Computed values

- interstitial H in amorphous In-Ga-Zn oxide (In:Ga:Zn = 4:2:3), mean over sites: r²SCAN (remark: a learned potential made the glass; not checked against measurements; some of its traps are shallow in r2SCAN, and may ionise in a larger cell) hydride-to-hydroxyl conversion energy at charge -1 with two electrons trapped beside the OH -0.38 eV